compound & space group & case & theory & min. Ga-As distance at max. stress (neighbors defined at zero strain) [angstrom] & maximum Ga–As bond length at peak stress (bonds as defined in the unstrained crystal) [angstrom] & min. Ga-Sb distance at max. stress (neighbors defined at zero strain) [angstrom] & maximum Ga–Sb bond length at peak stress (bonds as defined in the unstrained crystal) [angstrom] \\
\hline
GaAs (gallium arsenide) & #216 & periodically ordered alloy containing 1 Sb_As per 4 As lattice sites, neutral Ga4As3Sb cell of symmetry P-43m, in shear on (111) along [11-2], other stresses relaxed & r²SCAN & 2.45 & 2.55 & 2.58 & 2.66 \\